Computed values

With r²SCAN+U, we obtain for Cu3FeSc2Rh2O9 (space group P-6m2) (remark: the magnetic order is undecided) a net spin moment of 0.00 μB per atom.
Calculations on PdTiO2 (space group Pm) with r²SCAN+U+rVV10 yield a mass density of 6.46 g/cm3, an E_hull (compound itself excluded from the hull) of 125 meV/atom and a N(EF) of 0.35 per eV per atom.
With r2SCAN meta-GGA, we obtain for CuIn2Si2N5 (space group Pbcm) a formation enthalpy of -0.55 eV per atom.
Calculations on CaCrSi (space group P4/nmm) with r2SCAN meta-GGA yield a bulk modulus K of 60 GPa.
Calculations on MnAl3Ge (space group Imm2) with r2SCAN meta-GGA yield a largest atomic magnetic moment of 3.45 μ_B, a magnetisation μ0M of 0.02 T, an absolute value of the spin polarization at EF of 3 % and an energy of the lowest non-ferromagnetic order relative to the ferromagnetic state of -96 meV per magnetic atom.
Calculations on AcCoO3 (space group Pm-3m) with r2SCAN meta-GGA yield a relative mass loss Δm/m0 for the first O2 release step of 7.2 %.
Calculations on FeAlRh2O6 (space group Cm) with r²SCAN+U yield a largest atomic magnetic moment of 3.62 μ_B, a magnetisation μ0M of 0.00 T and an energy of the lowest non-ferromagnetic order relative to the ferromagnetic state of -194 meV per magnetic atom.
Calculations on HfGe4Bi5 (space group P1) with r²SCAN+rVV10 yield a net spin moment of 0.00 μB per atom.
With r²SCAN+rVV10, we obtain for AgBi2SbO6 (space group Pc) a formation enthalpy of -1.25 eV per atom.
Calculations on Y2Mn2O5 (space group C2/m) with r²SCAN+U yield a largest atomic magnetic moment of 4.05 μ_B, a magnetisation μ0M of 0.00 T and an energy of the lowest non-ferromagnetic order relative to the ferromagnetic state of -37 meV per magnetic atom.
With r2SCAN meta-GGA, we obtain for Ca2TiSe4 (space group P2/c) a mass density of 4.04 g/cm3, an E_hull (compound itself excluded from the hull) of 66 meV/atom and a cohesion energy of 4.53 eV per atom.
Calculations on ZnTiSb2O6 (space group P2/c) with r²SCAN+rVV10 yield a mass density of 5.61 g/cm3, an E_hull (compound itself excluded from the hull) of 33 meV/atom and a cohesion energy of 4.97 eV per atom.
With r²SCAN+U, we obtain for WB2O5 (space group P21/c) a bulk modulus K of 244 GPa.
Calculations on Al3VO7 (space group R3m) with r2SCAN meta-GGA yield a net spin moment of 0.00 μB per atom.
With the learned potential PET-MAD, at its own relaxed structure and not DFT's, we obtain for Mo2PN4 (space group Fd-3m) a volume V after geometry optimisation with a machine-learned force field of 9.84 Å3/atom, a MLIP formation energy (MLIP-relaxed structures) of -0.573 eV per atom and a ΔE_MLIP vs. competing phases (all phases MLIP-relaxed) of -66 meV/atom.
Calculations on K2Mg3O4 (space group Ibam) with r²SCAN+U yield a net spin moment of 0.00 μB per atom.
Calculations on MnNH (space group P4/nmm) with r²SCAN+rVV10 yield a mass density of 3.90 g/cm3, an E_hull (compound itself excluded from the hull) of 84 meV/atom and a cohesion energy of 3.97 eV per atom.
With r²SCAN+U, we obtain for Ni2In2O5 (space group P1) a net spin moment of 0.00 μB per atom.
With r²SCAN+rVV10, we obtain for BiAuSe2(010) (space group C2/m) a γ_surf of 0.32 J m-2.
Calculations on Ti2GeO5 (space group Imma) with r²SCAN+U yield an atomic volume of 12.1 Å3/atom.
With r²SCAN+rVV10, we obtain for TbMnAsTe (space group Pmmn) (remark: 4f moments left out) a largest atomic magnetic moment of 3.95 μ_B, a magnetisation μ0M of 0.00 T and an energy of the lowest non-ferromagnetic order relative to the ferromagnetic state of -413 meV per magnetic atom.
Calculations on Au2RuTe3 (space group P-31m) with r²SCAN+rVV10 yield a mass density of 10.65 g/cm3, an E_hull (compound itself excluded from the hull) of 270 meV/atom, a cohesion energy of 3.60 eV per atom and a N(EF) of 0.60 per eV per atom.
With r2SCAN meta-GGA, we obtain for HfMnGe (space group P-62m) a largest atomic magnetic moment of 3.35 μ_B, a magnetisation μ0M of 0.66 T, an absolute value of the spin polarization at EF of 2 % and an energy of the lowest non-ferromagnetic order relative to the ferromagnetic state of 84 meV per magnetic atom.
With r²SCAN+rVV10, we obtain for hexagonal Sb2Te (space group P-3m1) a net spin moment of 0.00 μB per atom.